Crystal & Space group & Case & Method & Remark & Result \\
\hline
TiTaSi & No. 157 & - & HSEsol & doubtful: the average over energy may be far from the value at the Fermi level itself, and can even change the other way & mean density of states in a window of roughly ±0.4 eV centred on E_F 0.546 states/eV per atom \\
La2MnZnN & No. 123 & neutral Zn vacancy, calculated in a cell of 30 atoms & HSE & - & mean density of states in a window of roughly ±0.4 eV centred on E_F 0.495 states/eV per atom; total spin moment m_s of the cell 0.000 μ_B; largest atomic spin magnetic moment 3.465 μ_B \\
cadmium selenide & No. 225 & Cr atom occupying a Cd lattice site, 1 out of 27 & GGA-PBEsol & doubtful: the moment doesn't fit the electron count, so bands are partly filled on this k-mesh & mean density of states in a window of roughly ±0.4 eV centred on E_F 0.132 states/eV per atom; near-E_F spin polarization 9.54 %; total spin moment m_s of the cell 3.012 μ_B; largest atomic spin magnetic moment 2.992 μ_B \\
EuBi2O4Br & No. 123 & - & PBEsol+SOC & - & mean density of states in a window of roughly ±0.4 eV centred on E_F 0.617 states/eV per atom; largest atomic spin magnetic moment 5.959 μ_B; largest magnitude of the atomic orbital moment μ_L 0.908 μ_B \\
Cu6CrO8 & No. 225 & neutral H at an interstitial site, calculated in a cell of 30 atoms & GGA-PBEsol & - & mean density of states in a window of roughly ±0.4 eV centred on E_F 0.365 states/eV per atom; near-E_F spin polarization -0.11 %; total spin moment m_s of the cell 3.99 μ_B; largest atomic spin magnetic moment 2.118 μ_B \\
Zr3Ta4C7 & No. 12 & Hf atom occupying a Zr lattice site (site 1 of 2), 1 out of 9 & vdW-DF3-opt2 & - & mean density of states in a window of roughly ±0.4 eV centred on E_F 0.274 states/eV per atom \\
ZrCuGe2 & No. 129 & - & r²SCAN+SOC & - & mean density of states in a window of roughly ±0.4 eV centred on E_F 0.363 states/eV per atom \\
Sc2Mn3Fe & No. 194 & - & optB88-vdW & - & mean density of states in a window of roughly ±0.4 eV centred on E_F 1.177 states/eV per atom; near-E_F spin polarization 2.92 %; largest atomic spin magnetic moment 1.222 μ_B \\